Computed values

crystal, space group, case, experimental value, functional, remark, result
C3 Si2 Ti1, I4̄m2, -, -, PBEsol+DMFT, -, theoretical bandgap energy 0.8 eV
ordered EuCuSi₀.₅Ge₀.₅, P6̄m2, -, -, HSE06, doubtful: it relaxed to a cell whose proportions differ from the given one's by over 8%, theoretical bandgap energy 0.0 eV
TaWSe3Te, Pm, -, -, HSE06+D3(BJ), -, electronic density of states near the Fermi level (within about 0.4 eV) 0.306 states/eV per atom
K2 Pt1 S2, Immm, -, -, mBJ, -, effective mass of electrons 0.86 m_e
Br1 C1 La1 N2, P2₁/m, -, -, LDA, -, ΔHf -1.4 eV per atom
Zn6SeTe5, P-4m2, -, -, Stillinger-Weber (force field), without LO-TO splitting, highest phonon wavenumber at q = 0 (without LO–TO splitting) 304 cm-1
monoclinic Cu₂SiS₃, -, "ε_[001] = +2.4%, uniaxial", -, PBEsol, doubtful, static εr 12
LaCuOS (lanthanum copper oxysulfide), Cmme, -, "LaCuOS (tetragonal, P4/nmm): band gap 3.14 eV (direct)", r²SCAN, -, theoretical minimum direct band gap 1.665 eV